Computed values

formula, symmetry, system, functional, result
Ga2NiCo2IrFe2, "P-4m2, no. 115", "Pd_{Ni} center, 1/4 substitution", r2SCAN, density of states within about 0.4 eV of the Fermi level 0.433 states/eV per atom; spin polarisation near the Fermi level -27.22 %; largest spin moment on one atom 3.138 μB
MnCoFe4Pt2Pd2Ni2, Pm, -, PBEsol, density of states within about 0.4 eV of the Fermi level 1.083 states/eV per atom; spin polarisation near the Fermi level -34.51 %; largest spin moment on one atom 2.898 μB; energy of mixing from MnCoFe6Pd2Ni2 and MnCoPt6Pd2Ni2 in the Pm structure 14.42 meV/atom
ScHfZr6, Amm2, "Ti substituting for Hf, 1 in 4", HISS, density of states within about 0.4 eV of the Fermi level 0.537 states/eV per atom
Ga5Ag2Mg, "Pbam, no. 55", "neutral V_{Ga} center (next to 4 Ag, 6 Ga and 2 Mg), 32 atoms/cell", PBEsol, density of states within about 0.4 eV of the Fermi level 0.332 states/eV per atom
SnAg5, "R32, no. 155", "Pb_{Ag} center (next to 10 Ag and 2 Sn), 1/20 substitution", rev-vdW-DF2, density of states within about 0.4 eV of the Fermi level 0.282 states/eV per atom
ordered Zr0.5Ti0.5SnS2Se2, "P-1, no. 2", -, r²SCAN+D3(BJ), density of states within about 0.4 eV of the Fermi level 0.220 states/eV per atom; energy of mixing from ZrSnS2Se2 and TiSnS2Se2 in the C2/m structure 3.270 meV/atom
AlTaTi6C4, "P-6m2, no. 187", "neutral H_{i} center, 48 atoms/cell", r2SCAN, density of states within about 0.4 eV of the Fermi level 0.437 states/eV per atom
USbTe, "P4/nmm, no. 129", "neutral V_{Te} center, 24 atoms/cell", optPBE-vdW, density of states within about 0.4 eV of the Fermi level 1.903 states/eV per atom; spin polarisation near the Fermi level 83.85 %; net spin moment of the cell 22.26 μB; largest spin moment on one atom 2.592 μB
BiAu3Ca4, "R-3m, no. 166", -, HSE06, density of states within about 0.4 eV of the Fermi level 0.379 states/eV per atom; shear modulus (Hill average) 18.45 GPa; Young's modulus (Hill average) 47.78 GPa; elastic constant C11 76.62 GPa; elastic constant C12 35.48 GPa; elastic constant C13 27.24 GPa
CrNb2Ta2C5, "R-3m, no. 166", -, r2SCAN, density of states within about 0.4 eV of the Fermi level 0.293 states/eV per atom; spin polarisation near the Fermi level -0.16 %; largest spin moment on one atom 2.264 μB
Mn2TaGe, "P4/mmm, no. 123", "Ga_{Ge} center, Ga doping level: 25%", LDA, density of states within about 0.4 eV of the Fermi level 0.903 states/eV per atom; spin polarisation near the Fermi level -42.53 %; net spin moment of the cell 4.499 μB; largest spin moment on one atom 0.631 μB
SnInTi4C2, "P-6m2, no. 187", "neutral V_{Ti} center (site 1 of 2), 32 atoms/cell", r2SCAN, density of states within about 0.4 eV of the Fermi level 0.387 states/eV per atom